one Sb atom filling a single Ni vacancy 0.5 Å beneath the Ni/Si-terminated (111) facet of NiSi, axes b < a < c
functional: BEEF-vdW on rescaled rev-vdW-DF2 geometries
remark: the same calculation in rev-vdW-DF2 missed its lab check on pure metals; a host atom moved far off its site; metastable, as the impurity lies lower away from the site; reference state: metastable, as a structure with a displaced host atom lies over 1 eV lower
energy of segregation from the corresponding site 4.0 Å deep to this site (negative if favorable): -3.33 eV